rhombohedral Th2SeI2 in R-3m by r²SCAN+D4 => net magnetization 0.00 μB per atom
rhombohedral ordered GeTe0.5S0.5 in R-3m by r²SCAN => rigidity modulus 46 GPa, tensile modulus 110 GPa
monoclinic Zr8C4N3 in C2/m by r²SCAN => volume per atom 13.5 Å3/atom
rhombohedral Sr14Sn3As12 in R3 by HSE => calculated band-gap energy 1.48 eV
(103)-oriented orthorhombic Dy2Tl surface in Pmmn by r²SCAN => surface energy per unit area 0.94 J m⁻²
Mg3ZnSe4 in Pmn21, temperature: 300, mass of: Se, mass: 32.1 by Boltzmann equation in r²SCAN, with Se's mass set to 32.1 => Tr(κph)/3 at T = 300 K from the phonon Boltzmann equation at the r2SCAN level, with one atomic species assigned a different mass 10.47 W/(m K), maximum directional κL at 300 K from the r2SCAN phonon Boltzmann transport equation with one element's mass modified 11.11 W/(m K), lowest directional κL at 300 K (r2SCAN, phonon BTE, mass of one element altered) 9.59 W/(m K), lattice thermal conductivity anisotropy κ_max/κ_min at 300 K with one element's mass changed (BTE, r2SCAN) 1.16, κ_lat (avg., isotopically pure, 300 K, r2SCAN-BTE, mass of one element modified) 10.94 W/(m K), mean phonon Γ/ω at 300 K (r2SCAN BTE, atomic mass of one species altered) 0.99 %
monoclinic K2LiBO3 in C2 by r²SCAN => ρ 2.53 g/cc, E_compound − E_competing phases -13 meV/atom, crystal binding energy relative to isolated atoms 4.80 eV per atom; vs experimental value: density 2.42 g/cm³ (single crystal, directly measured density)
MgCd3S4 in P-43m by r²SCAN+rVV10 => aa component of the lattice thermal conductivity tensor at 300 K (BTE with r2SCAN force constants) 7.79 W/(m K), lattice contribution to the thermal conductivity along b at 300 K (Boltzmann transport, r2SCAN meta-GGA) 7.79 W/(m K), lattice thermal conductivity along the c axis at 300 K (BTE, r2SCAN) 7.79 W/(m K), mean free path above which phonons carry half of the heat at 300 K (Boltzmann transport, r²SCAN) 136.9 nm, average lattice thermal conductivity κL at 300 K without isotope scattering (Boltzmann transport equation, r2SCAN) 8.01 W/(m K), relative weight of four-phonon processes in the scattering of heat-conducting phonons at 300 K (r2SCAN Boltzmann transport) 26.9 %